According to r²SCAN, Ca₂Rh₃P₂ [#12] (remark: metallic, and in good metals electrons carry most of the heat) has a K/μ of 2.07, a longitudinal speed of sound of 4.73 km/s, a transverse sound velocity of 2.56 km/s, an average speed of sound of 2.86 km/s, a TD of 328 K and a minimum lattice thermal conductivity of 0.81 W/(m·K).

According to r²SCAN, Li₄Sc₃SbS₈ [#166] has a minimum Sc–S interatomic distance of 2.60 Å, a minimum Li–S interatomic distance of 2.62 Å and a minimum Sb–S interatomic distance of 2.68 Å.

According to r2SCAN+rVV10, Ba₄Sb₂O [#11] has a Ba 5p PDOS per atom integrated over occupied states of 5.9, a band center ε_5p − E_VBM of occupied Ba states of -13.21 eV, a Sb 5s PDOS per atom integrated over occupied states of 1.8, a band center ε_5s − E_VBM of occupied Sb states of -7.62 eV, a Sb 5p PDOS per atom integrated over occupied states of 4.8 and a band center ε_5p − E_VBM of occupied Sb states of -0.79 eV.

According to r²SCAN, Al₈C₃N₄ [#166] has an interband contribution to ε2 at 3 eV of 0.42 and an interband contribution to ε2 at 5 eV of 2.9.